DFT results

CmBN2 (R-3c), neutral N vacancy | r²SCAN | change of the net moment by a vacancy 1 μB
Tl4Y7UCl28 (P1), neutral Cl vacancy | r²SCAN+rVV10 | change of the net moment by a vacancy -7 μB
YZnWO5 (Pbam), neutral W vacancy | r²SCAN | change of the net moment by a vacancy 0.00 μB
orthorhombic K2Cd3Te4 (#62), neutral cadmium vacancy | r²SCAN+rVV10 | change of the net moment by a vacancy 0.00 μB
rhombohedral KBa4Sr3Bi3Te3 (#146), neutral tellurium vacancy | r²SCAN+rVV10 | change of the net moment by a vacancy 0.00 μB
MgTiN2 (Pnma), neutral N vacancy | r²SCAN | change of the net moment by a vacancy 0.00 μB
tetragonal CuNbO4 (#109), neutral oxygen vacancy | r²SCAN | change of the net moment by a vacancy 0.00 μB
Mo6CuZn3N2 (R32), neutral N vacancy | r²SCAN | change of the net moment by a vacancy 0.00 μB
tetragonal Ag2BiO4 (#88), neutral oxygen vacancy | r²SCAN | change of the net moment by a vacancy -2.25 μB
tetragonal CuHg2GaS4 (#121), neutral copper vacancy | r²SCAN | change of the net moment by a vacancy 0.00 μB
rhombohedral CaY7Ag2GeSi6As3 (#160), neutral yttrium vacancy | r²SCAN | change of the net moment by a vacancy 0.00 μB
monoclinic Mg4W3TeO16 (#3), neutral oxygen vacancy | HSE | change of the net moment by a vacancy 0.00 μB
rhombohedral TlSmSe2 (#166), neutral selenium vacancy | r²SCAN (remark: 4f moments left out) | change of the net moment by a vacancy 0.00 μB
trigonal MgScHfN3 (#151), neutral nitrogen vacancy | r²SCAN | change of the net moment by a vacancy 0.00 μB
cubic Mn2Ti7N9 (#225), neutral nitrogen vacancy | r²SCAN | change of the net moment by a vacancy 0.65 μB
monoclinic BeIn2SiO6 (#5), neutral oxygen vacancy | r²SCAN | change of the net moment by a vacancy 0.00 μB
NaMgAl13Te20 (P1), neutral Al vacancy | r²SCAN+rVV10 (remark: unsure) | change of the net moment by a vacancy 0.00 μB
monoclinic RhCu9Al8 (#13), neutral copper vacancy | r²SCAN | change of the net moment by a vacancy 0.00 μB
triclinic Li4GaAl3O8 (#1), neutral gallium vacancy | r²SCAN | change of the net moment by a vacancy 3 μB
tetragonal Co3Ni4ZnGa4 (#123), neutral cobalt vacancy | r²SCAN | change of the net moment by a vacancy -1.85 μB
rhombohedral Mg2HfTiO6 (#146), neutral oxygen vacancy | r²SCAN | change of the net moment by a vacancy 0.00 μB
SrAg2V4O12 (P4/nbm), neutral Sr vacancy | r²SCAN | change of the net moment by a vacancy 0.00 μB
ScAl (P4), neutral Sc vacancy | r²SCAN | change of the net moment by a vacancy 0.21 μB
scheelite-type barium tungsten oxide, neutral tungsten vacancy | r²SCAN | change of the net moment by a vacancy 0.00 μB
monoclinic Ag2HgGeSeS3 (#8), neutral selenium vacancy | HSE | change of the net moment by a vacancy 0.00 μB
rhombohedral Ba2Mg2As2S (#166), neutral sulfur vacancy | r²SCAN+rVV10 | change of the net moment by a vacancy 0.95 μB
Sc4HfSiO4(AsO4)4 (I41/a), neutral O vacancy | r²SCAN | change of the net moment by a vacancy 0.00 μB
2H-tungsten(IV) telluride, neutral tellurium vacancy | r²SCAN+rVV10 | change of the net moment by a vacancy 0.00 μB
tetragonal Li2MgHfO4 (#115), neutral oxygen vacancy | r²SCAN | change of the net moment by a vacancy 0.00 μB
orthorhombic PaVO5 (#57), neutral oxygen vacancy | GGA-PBEsol | change of the net moment by a vacancy 1.45 μB
trigonal Tl2CaTe2 (#164), neutral calcium vacancy | r²SCAN+rVV10 | change of the net moment by a vacancy 0.00 μB
Y5TaWO12 (P-1), neutral W vacancy | r²SCAN | change of the net moment by a vacancy 2 μB